Calculated properties

Crystal  Space group  Case  Theory  Theoretical band gap [eV]
SrCaPbSnO6  Cm, monoclinic  -  HSE06@PBE  1.98
BiSb5Te9  Cm, monoclinic  isolated sheet, 2 layers  r2SCAN+D3(BJ)-ATM  0.67
Bi2InSbS6  Cm  sheet, 2 layers  PBE+D3(BJ)  1.00
eta-AuSn4  Ccce, orthorhombic  (001)-oriented surface, 6.4 Å film  r2SCAN  0.00
PdInSn  P3m1, trigonal  (11-20)-oriented surface, 6.8 Å film  revPBE  0.00
Au2Al  -  thin (001)-oriented layer, about 9 Å thick  PBEsol  0.00
SnSi2O6  C2, monoclinic  -  HSE06@PBE  5.06
Sr2CuO4  I4/mmm, tetragonal  (001)-oriented surface, 12.1 Å film  r2SCAN  0.00
Na2InAgH4O4  I-42m, tetragonal  -  r2SCAN  0.75
Ga4N3Cl3  Cm, monoclinic  isolated sheet, 1 layer  PBE+D3(BJ)  2.06
CaAg  -  thin (001)-oriented layer, about 14 Å thick  WC  0.00
W2CrMoO12  Imm2, orthorhombic  -  PBEsol  0.30